Simulation summary

hydroxylated α-cristobalite SiO₂(101) (single silanols, 4.9 OH/nm²), O atom (in C9H24HfN3O3; bonded to O and C; accepting 2 H bonds from O) of the adsorbed product of the step O-Hf(NEtMe)3* + O3 → O-Hf(NEtMe)2(NMeCHMe-OOOH)* (earlier: Hf(NEtMe)4 binds at O-H and loses NEtMe as HNEtMe), adsorbed at a surface density of 0.61 × 10¹⁴ per cm² by HSE06 ΔSCF on r2SCAN+rVV10 geometries (remark: its lab check passed, but had no case like this; the product may have lower forms; less sure, as electrons probably drifted into a level that the hole pulls down) => O 1s binding energy (referenced to the vacuum level of the adsorbate-free surface, calibrated to one measured line) 538.52 eV, O 1s core-level shift with respect to the substrate line 0.56 eV
the aqueous cleavage of the Y-O bond of YF2(H2O)-OY(OH)2(H2O) (a cluster model of Y2O3) by F⁻, 3 further explicit waters, etchant at 1 mol/L, a path on which the metal first binds the new group by r2SCAN-D4/SMD//B3LYP-D4 (remark: this method missed its lab check; the change with temperature is unreliable; the metal has fewer neighbors than in many solids, so may react far more easily than its film; the metal may hold too few waters; ωB97M-V's barriers on metals are below measured ones; forms with a further bridge, which can be much lower, were left out) => log10(k_Eyring/s⁻¹) per bond at 80 °C with 1 mol/L etchant 6.9
aqueous cleavage of the B-O bond of B(OH)2-OPO(OH)2 (a cluster model of borophosphosilicate glass) by F⁻, explicit solvation by 3 further H2O, 1 mol dm⁻³ etchant, by an associative mechanism by PBE0-D3(BJ)/SMD//B3LYP-D4 (remark: this method missed its lab check) => ΔG of the reactant complex vs. separated reactants (25 °C) -36.2 kJ mol⁻¹, Gibbs free energy of the first transition state (B-F bond formation and H transfer) relative to the separated reactants at 25 °C -1.9 kJ mol⁻¹, G(adduct intermediate) − G(separated reactants) at 25 °C -42.2 kJ mol⁻¹, ΔG of TS2 vs. separated reactants (B–O cleavage, 25 °C) -7.2 kJ mol⁻¹, Gibbs free energy of the product complex relative to the separated reactants at 25 °C -47.4 kJ mol⁻¹
a-TiO₂ with a surface OH coverage of 4.1 per nm², bis(tert-butylimido)bis(dimethylamido)molybdenum adsorbed, 1.46 nm² of surface per supercell by r2SCAN+rVV10 (remark: one patch of a glass that a learned potential made) => Δμz of the cell on adsorption, with z along the outward normal and positive meaning positive end outward 0.97 e Å, ΔE_ZPE of adsorption 0.22 eV, ΔS_ads (harmonic, 250 °C, 1 bar) -318 J/(mol K)
amorphous Si₃N₄ film surface with NH₂ and NH site densities of 4.3 and 4.3 nm⁻², respectively, RuO4 adsorbed on a full inhibitor layer of butyltrihydroxysilane (bound by Si(nBu)(OH)3 + NH2* → SiC4H11O3* + NH3; 3.4 per nm²), supercell area 1.16 nm², p_gas = 10 Pa by transition-state theory on optB88-vdW//r2SCAN+rVV10 (remark: not checked against measurements; one patch of a glass that a learned potential made; the slab has a lower form; with estimated vibrations) => log10 of the equilibrium fractional coverage by the intact molecule at 250 °C, ignoring reactions -7.1
the aqueous cleavage of the Si-O bond of Si(OH)F2-OSiH3 (a cluster model of SiO2) by water (helped by HF), 3 further explicit waters, etchant at 1 mol/L, associative path by r2SCAN-D4/SMD//B3LYP-D4 (remark: this method missed its lab check; the change with temperature is unreliable) => log10(k_Eyring/s⁻¹) per bond at 80 °C with 1 mol/L etchant 4.2
formation of the AlH(SH)⁺/H⁻ ion pair in electron collisions with free AlH₂(SH) molecules by CCSD(T)//ωB97X-D3(BJ) (remark: not checked against measurements) => thermodynamic threshold energy at 0 K 9.98 eV
wurtzite-type Al₀.₆₇Sc₀.₃₃N with yttrium substituted on 8.33% of the cation sites, (0001) thin film, in-plane biaxial strain +2%, one Al₂₈Sc₁₆Y₄N₄₈ quasirandom supercell, homogeneous ferroelectric switching along the path through the planar h-BN-like configuration by r2SCAN (remark: the same calculation in r2SCAN+rVV10 missed its lab check; real films switch at far lower fields) => forward-switching intrinsic Ec, from the steepest gradient of the energy–polarization path 14.7 MV/cm, theoretical intrinsic coercivity from the steepest slope of the polarization-reversal path, backward 14.8 MV/cm
gaseous Nb(OEt)4⁻, singlet, anion of: tetraethoxoniobium by r2SCAN-D4//ωB97X-D3(BJ) => E(triplet) − E(singlet) 0.41 eV
gaseous OsOCl3⁻, singlet, anion of: trichlorooxoosmium by B2GP-PLYP-D3(BJ)//ωB97X-D3(BJ) => E(triplet) − E(singlet) 0.40 eV
zinc-blende BP in F-43m, Zn on B's site by HSE06 (remark: not checked against measurements) => acceptor ionization energy (0/−1) 0.46 eV, Ec − ε(0/−1) 1.50 eV
Si0.5Ge0.5(100)-(2×1), with one F on each dimer atom, etch step (*Ge)2(*SiF)GeF + F(g) → (*Ge)2GeF2 + *SiF• (F• breaking the Ge-Si dimer bond, from the Ge side), 1.22 nm² cell by r2SCAN+rVV10 (remark: this method missed its lab check on barriers; a barrierless path may exist; its electronic state is in doubt; one random arrangement of the alloy; semilocal DFT tends to lower or remove radicals' barriers) => reaction barrier with respect to the path's starting point 0.29 eV, transition state energy with respect to the separated reactants -2.83 eV, backward reaction barrier 0.44 eV
the gas-phase dissociative ionization e⁻ + TeH(tBu) → Te(tBu) + H⁺ + 2 e⁻ by ωB97M-V//ωB97X-D3(BJ) (remark: not checked against measurements) => thermodynamic threshold energy at 0 K 16.16 eV
amorphous indium gallium zinc oxide with an atomic ratio of In:Ga:Zn = 4:2:3, Ga atom (bonded to 3 O and 1 H; to 4 O without the defect; 1.42 Å from the defect) at an O vacancy holding one H (charge -1; as H on metal; the missing O was bonded to 1 In, 1 Ga and 1 Zn; nearest metals Ga at 1.4 Å, In at 1.8 Å, Zn at 2.2 Å, In at 3.2 Å and Zn at 3.3 Å) by LAK on r2SCAN geometries (remark: such values missed their lab check; a learned potential made the glass; it may ionize in a larger cell; metals trap two of the electrons, and in HSE06 such forms are almost never as stable as charge +1) => ⁷¹Ga quadrupole coupling C_Q (eQV_zz/h) -14.6 MHz
SiGe:In (F-43m, [In] = 1.5×10²¹ cm⁻³, 6.25% of the Ge sublattice), long-range-ordered alloy, regularly spaced neutral dopants, constrained to the pristine r2SCAN cell, no SO coupling by TASK on r2SCAN geometries (remark: not checked against measurements) => hole–dopant scattering potential (rms matrix element × cell volume) for states 0.80 Å⁻¹ apart and 0.36 eV from the band edge 150 eV Å³
H_i in low-density a-InGaZnO₄ (ρ = 4.75 g/cm³), EF at CBM, ½H₂ as reference state, 168-atom structure no. 1 by HSE06 (remark: a learned potential made the glass; not checked against measurements; includes a lasting rearrangement of the glass) => defect formation energy at the lowest-energy site (q = -1, OH beside two trapped electrons) -0.36 eV
Ge, B_Ge center, net charge -1 per defect, number density 1 x 10^20/cm^3, scattering by free charge carriers excluded by r2SCAN + T-matrix and Boltzmann transport (remark: this method missed its lab check on dopants that give free carriers) => LTC at 300 K with the defect modelled solely by its mass difference ΔM 51.7 W/(m K), lattice thermal conductivity at 300 K with defect scattering from force-constant changes only 52.7 W/(m K)
rearranged surface-fluorinated wz-ZnO(101̄0) slab bearing F, with a further 2 F substituted for each of 3.0 O atoms per nm², reaction O(surface) + F2(g) → 2 F(surface) + 1/2 O2(g), periodic surface cell, 1.34 nm² in area by rev-vdW-DF2//r2SCAN+rVV10 (remark: not checked against measurements; a rebuilt layer, which a real surface needn't reach) => mean energy of reaction for building up this coverage from zero -4.17 eV
InP in F4̄3m, tensile axis ∥ [110], all other σij = 0 by PBEsol => tensile Cauchy stress σ at a strain of 15% 9.22 GPa, tensile Cauchy stress σ at a strain of 17.5% 9.95 GPa, tensile Cauchy stress σ at a strain of 20% 10.3 GPa, tensile Cauchy stress σ at a strain of 21.2% 10.2 GPa, tensile Cauchy stress σ at a strain of 22.5% 9.76 GPa
amorphous indium gallium zinc oxide with an atomic ratio of In:Ga:Zn = 1:2:1, O atom (neighbours Ga at 1.81 Å (which has 4 O), Zn at 1.90 Å (3 O), In at 2.04 Å (5 O); 3.02 Å from the defect) at an O vacancy (charge +1; the missing O was bonded to 1 Ga and 3 Zn; nearest metals Zn at 1.8 Å, Zn at 1.8 Å, Zn at 2.1 Å, Ga at 2.7 Å and In at 3.5 Å) by LAK on r2SCAN geometries (remark: not checked against measurements; a learned potential made the glass; it may ionize in a larger cell; this form is never the stable one in HSE06) => oxygen-17 isotropic hyperfine coupling (HFC) -67.7 MHz, oxygen-17 principal hyperfine parameter A of smallest magnitude -61.7 MHz, intermediate-magnitude principal value of the ¹⁷O hyperfine tensor -62.0 MHz, ¹⁷O HFC tensor principal value of greatest magnitude -79.3 MHz
SiC in P6₃mc, 4H phase, isotropic in-plane tensile strain in (112̄0), relaxed along the plane normal by r2SCAN => average in-plane true stress at 12% biaxial strain 43.1 GPa, average in-plane true stress at 14% biaxial strain 45.3 GPa, average in-plane true stress at 16% biaxial strain 46.3 GPa, average in-plane true stress at 18% biaxial strain 46.0 GPa, average in-plane true stress at 20% biaxial strain 44.6 GPa
a 3-atom Ti cluster on bare TiN(100), lowest form found, unreacted with the surface by RPBE (remark: the same calculation in r2SCAN+rVV10 missed its lab check; its magnetic state differs between methods) => cluster binding energy per atom vs. separated adatoms on the surface (positive = bound) 0.93 eV, ΔE for detaching one adatom to infinite separation on the surface 1.36 eV, excess energy per atom relative to the bulk metal 1.42 eV, cluster binding energy per atom with respect to atoms in vacuum (> 0 if bound) 3.39 eV
gas-phase dissociative electron attachment e⁻ + WCl5(NHMe2) → WCl4(NHMe2) + Cl⁻ by ωB97M-V//ωB97X-D3(BJ) (remark: not checked against measurements) => thermodynamic threshold energy at 0 K -1.00 eV
the Li-rich antiphase boundary on (1 0 0) with displacement vector 1/2[1 -1 0] in L12 Al3Li by RPBE (remark: not checked against measurements) => antiphase domain boundary energy at the elemental aluminum chemical potential 0.153 J m-2
amorphous indium gallium zinc oxide with an atomic ratio of In:Ga:Zn = 3:1:2, O atom (bonded to 3 In and 1 Ga; 3.93 Å from the defect) at an O vacancy (charge +2; the missing O was bonded to 2 In and 1 Ga; nearest metals In at 2.2 Å, In at 2.5 Å, Ga at 3.0 Å, Ga at 3.1 Å and In at 3.3 Å) by LAK on r2SCAN geometries (remark: such values missed their lab check; a learned potential made the glass; includes a lasting rearrangement of the glass) => electric quadrupole coupling constant C_Q of the O-17 nucleus 2.94 MHz
amorphous ternary oxide containing indium and gallium in a mole ratio of 1 to 5, Ga atom (bonded to 4 O and 1 H; to 4 O without the defect; 2.04 Å from the defect) at an O vacancy holding one H (charge -1; as H on metal; the missing O was bonded to 3 Ga; nearest metals Ga at 2.1 Å, Ga at 2.2 Å, Ga at 2.3 Å, Ga at 3.1 Å and Ga at 3.7 Å) by r2SCAN (remark: such values missed their lab check; a learned potential made the glass; metals trap two of the electrons, and in HSE06 such forms are almost never as stable as charge +1; includes a lasting rearrangement of the glass) => ⁷¹Ga quadrupole coupling C_Q (eQV_zz/h) 19.1 MHz, ηQ 0.86
gas-phase reaction GaMeF2 → GaMeF + F by a collision-limit estimate on PBE0-D3(BJ) (remark: not checked against measurements) => log10(k∞,max/s⁻¹) at 200 °C -40.0, log10(k∞,max/s⁻¹) at 300 °C -30.0, log10(k∞,max/s⁻¹) at 400 °C -23.0
Hg substituting for Al at the Σ7 (321)[-111] symmetric tilt grain boundary in fcc Al, 52-site bicrystal (narrowest width 4.9 Å, GBs 14 Å apart) with one Hg per 0.30 nm² of GB, stretched normal to the GB plane at 0 K with the lateral cell vectors frozen by RPBE (remark: not checked against measurements; the boundary with Hg gave way in part first, so it may depend much on the loading steps) => change in ideal tensile strength (ITS) with respect to the undoped grain boundary -35.4 %
gas-phase reaction MoOF4 + Si(NH2)(OSiH3)3 → Mo(NHSi(OSiH3)3)(OH)F4, second reactant: a molecular model of an amino group on oxide; surface modeled: silicon oxynitride by PW6B95-D3(BJ)//ωB97X-D3(BJ) (remark: not checked against measurements) => Δ‡H at 298 K (singlet PES, referenced to separated reactants) 126.8 kJ mol⁻¹
HfZrO4 in Cmmm, Ta on Hf's site by DD-RSH-CAM (remark: spin-orbit coupling matters here, and is left out; less sure for a partly filled d or f shell; this method missed its lab check) => ε(+1/0) − Ev 5.20 eV, donor ionization energy (+1/0) 1.25 eV
wurtzite-type AlN with gadolinium substituted on 33.3% of the cation sites, (0001)-oriented film at 0% biaxial strain, single Al₃₂Gd₁₆N₄₈ special quasirandom structure by LDA (remark: not checked against measurements) => longitudinal wave velocity along the c axis at constant electric displacement 6.82 km/s
Sc-site Si at the commensurate Al₃Sc(111)/TiN(111) heterointerface, N-terminated on the TiN side, 0.87 nm² of interface per solute atom, surface cell ratio 1:4, relative rotation 0°, residual TiN strain -3.4% / -3.4% by r2SCAN (remark: not checked against measurements; an idealized interface, with no sites tried inside the TiN; the conductor would break within itself first) => EFS^seg, bulk Al₃Sc substitutional site to Al₃Sc fracture surface (negative if bound) -0.98 eV